Calculated properties

DFT (PBEsol) gives Ir6SiGe [I-42m] (+0.75% uniaxial strain along [001]) a lowest q = 0 optical phonon frequency ν_opt (minus sign if imaginary) of 66.88 cm-1.
PET-OMat-S (machine-learned potential) gives Ni2Mn [#227] (remark: not the ground state) a compression modulus of 139 GPa.
HSE06 hybrid DFT gives InMn2Hf3 [#65] (at the lattice parameters of Hf3Ti2In) a calculated electronic band gap of 0.00 eV.
DFT (PBEsol) predicts that FeSc3O [#221] (-1% (111) biaxial strain) has a magnetization M of 0.23 μ_B/atom.
HSE06 hybrid DFT predicts that AlAg2LaMg [#119] has a calculated electronic band gap of 0.00 eV.
rMS-RPBEl predicts that Cd4SSe2Te [#99] has a calculated electronic band gap of 0.00 eV.
PET-MAD-S 1.6 (machine-learned potential) predicts that SrMgZn2Ge2 [P-3m1] has an average volume per atom of 20.7 A^3/atom.
DFT-LDA predicts that Mg3SeTe2 [#119] has a Debye temperature derived from elastic moduli of 204.8 K.